DFT results

## NiO21Pb8Si6 (space group R-3c, No. 167)
DFT (r2SCAN) results
volume: 14.6 Å³/atom